DFT results

| Formula | Space group | Method | Remark | Mixing energy relative to TeS$_2$ and NbS$_2$ in the C2 structure [meV per atom] |
|---|---|---|---|---|
| NbTeS4 | C2/m | rVV10 | doubtful: the cell and its end members may not have kept one structure | 76.33 |